Computed values

formula; system; theory; d(O–In) at the TS (bond formed) [angstrom]; d(H–In) at the TS (bond formed) [angstrom]; R(O-H) in the transition-state geometry, bond broken [angstrom]; lower-bound estimate of the transition structure's imaginary frequency [1/cm]
bare InN(0001)-2×2 surface with In adatoms; "reaction H2O(g) → OH* + H* (dissociative adsorption; OH goes to the In rest atom and H to the In adatom) at an adatom and the nearest rest atom (bare In and bare In), 1.30 nm² surface cell"; r2SCAN+rVV10; 2.12; 2.19; 1.53; 1117